## KN3 in R-3m
DFT (r2SCAN) results
effective mass of electrons: 1.05 m0

## YCd₂BiO₆ in R3
MGGAC results
effective mass of electrons: 0.30 m0

## ordered Sc₀.₂₅Ga₀.₅Al₀.₂₅N in P2/m
DFT (PBEsol) results
effective mass of electrons: 0.29 m0

## RbAlBr6 in P1
mBEEF results
remark: doubtful
effective mass of electrons: 2.35 m0

## ordered Mg₀.₂Zn₀.₈O in R-3m
DFT (LDA) results
effective mass of electrons: 0.24 m0

## GaAl₄As₂Bi₃ in I-4m2
TM results
remark: doubtful: the gap is so narrow that the bands may be inverted
effective mass of electrons: 0.03 m0

## wolframite-type gallium orthotantalate in P2/c
DFT (LDA) results
effective mass of electrons: 0.91 m0

## ordered Cs₂AuSb₀.₅As₀.₅ in Amm2
DFT (LDA) results
effective mass of electrons: 0.35 m0

## Ca₄Mg₂BiAsSb₂ in Pm
DFT (PBEsol) results
effective mass of electrons: 0.30 m0

## K₂Li₂ZrTe₄ in C222
DFT (r2SCAN) results
effective mass of electrons: 1.06 m0

## ordered Sr₀.₂₅Ca₀.₇₅S in P4/mmm
vdW-DF results
remark: doubtful
effective mass of electrons: 0.45 m0

## Al₃P₂As in Imm2
MS0 results
remark: doubtful
effective mass of electrons: 0.33 m0